Computed values

Ti4CrMoFe2 (No. 123) by DFT (PBEsol) -> N(E) within ~0.2 eV of E_F 0.928 states/eV per atom, Hill-averaged shear modulus G_H 74.82 GPa, Young's modulus (Voigt–Reuss–Hill average) 198.8 GPa, stiffness matrix element C11 289.6 GPa, stiffness matrix element C12 167.7 GPa, stiffness matrix element C13 127.3 GPa
Ru2Co3PtAl2 (No. 47) by r2SCAN meta-GGA -> N(E) within ~0.2 eV of E_F 0.989 states/eV per atom
ordered Zr0.8Ti0.2In (No. 123) by AM05 -> N(E) within ~0.2 eV of E_F 0.733 states/eV per atom
Cu7Ag (No. 187), -1.5% biaxial strain in the (10-10) plane by TASK -> N(E) within ~0.2 eV of E_F 0.295 states/eV per atom